Calculated properties

SnBaCs$_{2}$I$_{6}$ (P4/mmm, #123) by HSEsol -> theoretical band gap E$_{g}$ 1.54 eV
ZnNaSb (P4/nmm, #129) by HSE06 -> theoretical band gap E$_{g}$ 0.06 eV
LiMnCrF6 (P-31c) by r2SCAN -> theoretical band gap E$_{g}$ 2.86 eV
Mn$_{4}$MgSe$_{5}$ (Cmcm, #63) by HSE06 -> theoretical band gap E$_{g}$ 2.45 eV